Simulation summary

## cubic O3Sc2, Se at the O position
r2SCAN meta-GGA results
Bader charge of the Se atom (defect charge +6): 1.95 e
Bader charge of the Se atom (defect charge +4): 0.90 e
Bader charge of the Se atom (defect charge +2): -0.21 e
Bader charge of the Se atom (defect charge 0): -1.13 e
Bader charge of the Se atom (defect charge -2): -1.15 e

## Al8SbAs7 in F-43m, Se on Sb's site, an ordered alloy
r2SCAN meta-GGA results
Bader charge of the Se atom (defect charge +1): -1.61 e